Within ωB97M-V//ωB97X-D3(BJ), gaseous SiCl3(NHMe) (name: trichloro(methylamino)silane) is found to have a contribution of nitrogen 2p atomic orbitals to the molecular orbital that loses an electron on vertical ionization of 72 %, a contribution of chlorine 3p atomic orbitals to the molecular orbital that loses an electron on vertical ionization of 11 %, a contribution of hydrogen 1s atomic orbitals to the molecular orbital that loses an electron on vertical ionization of 10 % and a root-mean-square (RMS) radius of the orbital from which the electron is removed in vertical ionization of 1.6 Å.
an O vacancy near the interface of Al2O3 on Al0.25Ga0.75N(0001) (2.7 Å into the amorphous Al2O3 from interface 1, the Ga face, (0001), of Al0.25Ga0.75N against Al2O3, total charge +1, reaction: H in the O vacancy → the vacancy + H on a nearby anion) was studied in HISS (remark: one path at one site in one model; not checked against measurements), where its forward reaction barrier equals 2.59 eV, its reverse barrier equals 0.33 eV and its reaction energy equals 2.26 eV.
Within transition-state theory on r2SCAN+rVV10 (no better than guessing on published processes), the initial uptake of (diisopropylamino)silane with no inhibitor on bare Cu(111) vs. methylated amorphous SiO₂ standing in for SiOCH, σ(Si-CH₃) = 2.8 nm⁻², σ(OH) = 1.4 nm⁻² (10 Pa precursor partial pressure) (remark: this method missed its lab check on sticking probabilities; first steps on ideal surfaces, not a film's selectivity; one patch of a glass that a learned potential made; the slab may have a lower form; this approach missed its lab check on selectivity; uptake on Cu(111) may be too high) is found to have a lg of the substrate-to-substrate uptake rate ratio, Cu(111) divided by SiOCH, T = 150 °C of 3.5, a lg of the substrate-to-substrate uptake rate ratio, Cu(111) divided by SiOCH, T = 250 °C of 4.1 and a lg of the substrate-to-substrate uptake rate ratio, Cu(111) divided by SiOCH, T = 350 °C of 4.6.
Within LAK, Hf₂Zn (I4/mmm) (DFT-r2SCAN optimised crystal structure) is found to have a specific Sharvin conductance, (001) plane of 0.373 ×10¹⁵ S/m², a specific Sharvin conductance, (100) plane of 0.637 ×10¹⁵ S/m², a specific Sharvin conductance, (110) plane of 0.645 ×10¹⁵ S/m², a specific Sharvin conductance, (101) plane of 0.625 ×10¹⁵ S/m² and a specific Sharvin conductance, (111) plane of 0.640 ×10¹⁵ S/m².
A C atom (in a molecule with no bond to the surface; bonded to 3 H and N; one of 2 alike) of intact adsorbed SiMe3(NMe2) on non-crystalline InGaZnO₄ carrying 6.9 OH per nm² of surface (areal coverage of 0.86 per square nanometer) was studied in r2SCAN on r2SCAN+rVV10 geometries (remark: one small patch, and a learned potential made the glass; the surface is metastable, as it has a lower form), where its Bader atomic charge q(C) in the electronic ground state equals 0.35 e, its C Bader charge (core-hole state, incl. hole charge) equals -0.77 e, its Bader electron gain ΔN of the adsorbate in response to core ionization (overestimates the transferred charge) equals 0.08 and its highest minus lowest initial-state C 1s core-level shift (CLS) among like atoms equals 0.12 eV.
NTi(553) surface (Fm-3m) (miscut from nitrogen-terminated (111), not reconstructed, second most favorable edge in PBEsol at the middle of the chemical potential range, most undercoordinated atom N with 2 neighbors, 0.33 N atoms per period above the bulk-plus-terrace count) was studied in r2SCAN+rVV10 on rescaled PBEsol geometries (remark: not checked against measurements; run without spin, though a magnetic state lies lower), where its WF equals 7.4 eV. Measurements on NTi (Fm-3m) find a work function of 4.7 eV.
Within PBEsol, vacancy-compensated Si-doped rocksalt Al₀.₆₇Sc₀.₃₃N (Si on 12.5% and vacancies on 4.17% of all cation sites) (zero stress, one Al₂₄Sc₁₆Si₆N₄₈ special quasirandom structure (SQS)) (remark: not checked against measurements) is found to have a lattice constant a of 4.196 Å.
the CH₂CO adsorbate on Mo(110) was studied in r2SCAN+rVV10//rev-vdW-DF2 (remark: the same calculation in rev-vdW-DF2 missed its lab check on binding energies), where its adsorption Gibbs free energy ΔG_ads(T, p) at T = 200 °C and p = 10 Pa, harmonic approximation equals -1.72 eV, its adsorption Gibbs free energy ΔG_ads(T, p) at T = 300 °C and p = 10 Pa, harmonic approximation equals -1.44 eV and its adsorption Gibbs free energy ΔG_ads(T, p) at T = 400 °C and p = 10 Pa, harmonic approximation equals -1.17 eV.
Within r2SCAN+rVV10, tetragonal (P42/nmc) HfO2 with P on 12.5% of the cation sites and compensating vacancies on 3.12% of the cation sites (stress-free, one quasi-random Hf27P4O64 cell) (remark: this method missed its lab check; the tetragonal cell is distorted, and is tetragonal only on average) is found to have a mean static relative permittivity at constant strain of 27.2, a lowest principal clamped static permittivity ε^S of 17.6, an intermediate principal clamped static permittivity ε^S of 27.8 and a maximum principal value of the clamped static dielectric tensor (constant strain) of 36.2.
MoOF4 adsorbed on non-crystalline Ta₂O₅ with 4.7 surface OH groups per square nanometer (in-plane cell area 1.27 nm²) was studied in rev-vdW-DF2//r2SCAN+rVV10 (remark: not checked against measurements; includes a surface proton's move; one patch of a glass that a learned potential made; the slab has a lower form), where its adsorption energy of the intact molecule, negative when bound equals -1.54 eV.
gaseous PH2(OiPr) (name: isopropoxyphosphine) was studied in r2SCAN-D4//ωB97X-D3(BJ) (remark: not checked against measurements), where its VIE equals 9.45 eV and its adiabatic ionization potential equals 8.32 eV.
CO on bare low-quartz SiO₂(0001) with siloxane bridges (molecular adsorbate, areal density 0.70 nm⁻²) was studied in RPBE-D3//r2SCAN+rVV10 (remark: not checked against measurements), where its energy of adsorption, negative when adsorption is favorable equals -0.15 eV.